First-principles data

Formula	Symmetry	Case	Functional	Remark	Result
Br	Cmce	-	r2SCAN+D3(BJ)	-	calculated minimum vertical band gap 1.668 eV
RbKP₆	P4/mcc, #124	-	DFT-r2SCAN	-	formation energy per atom 0.01 eV atom⁻¹
Sn₃SiC	Ima2, #46	-	DFT-r2SCAN	-	volume per atom 20.9 A^3/atom
Ba2Zn2PBiO	Cm	-	DFT-PBEsol	doubtful: the gap is so narrow that the bands may be crossed or inverted	calculated minimum vertical band gap 0.080 eV
Ag6Co	R-3	-	EAM (force field)	-	volume per atom 16.3 A^3/atom
Pb₄MgS₃Se₂	I4mm, #107	[100]–[001] shear strain: +4.5%	DFT-HSE06	doubtful: the cells may differ in a second way, such as a distortion that only some of them made, so their differences needn't come from the stated change	calculated band gap 1.09 eV
Sc₃InAlN₅	R3m, #160	at 4 GPa	DFT-r2SCAN	-	hole eff. mass (directional harmonic avg.) 0.652 m0
In₃Ga₂AlP₆	Pm, #6	at 6 GPa	DFT-PBEsol	-	volume per atom 21.1 A^3/atom
Ca₅Mn₅O₁₃	P4/m, #83	-	PET-OMat-S (machine-learned potential)	not the ground state	lowest q = 0 optical phonon frequency ν_opt (minus sign if imaginary) -73.31 cm⁻¹
HfNbS₄	P-3m1, #164	-	HSE03	-	calculated band gap 0.00 eV
WMo₂SiN₂	P4mm, #99	-	WC	-	electronic density of states near the Fermi level (within about 0.2 eV) 0.440 states/eV per atom
AuCu3-type YSn3	Pm-3m	-	WC	-	volume per atom 25.1 A^3/atom